First-principles data

Crystal, Case, Method, Remark, Result
S on C's site with added H near the interface of SiO2 on 4H-SiC(11-20), 2.2 Å into the 4H-SiC from interface 1, DFT-r2SCAN, one site in one model; not checked against measurements, "energy released on binding a free H atom, with the defect in charge state +1 both before and after 2.75 eV; energy released on binding a free H atom, with the defect in charge state 0 both before and after 1.19 eV; energy released on binding a free H atom, with the defect in charge state -1 both before and after 1.99 eV; H binding energy E_b (vs. free atom, positive = bound, E_F at the 4H-SiC VBM) 2.75 eV; H removal energy referenced to the free atom at E_F = (E_c + E_v)/2 of 4H-SiC (positive if bound) 2.55 eV; H binding energy E_b (free-atom reference, positive if bound, E_F at the 4H-SiC CBM) 1.56 eV"
V_O–H complex near the a-Al2O3/β-Ga2O3(-201) interface, "z = 1.4 Å into amorphous Al2O3, with z = 0 at interface 1", DFT-r2SCAN, one site in one model; not checked against measurements, "energy released on binding a free H atom, with the defect in charge state +1 both before and after 4.03 eV; binding energy (positive if bound) relative to a free H atom (Fermi level at the CBM of β-Ga2O3) 3.69 eV"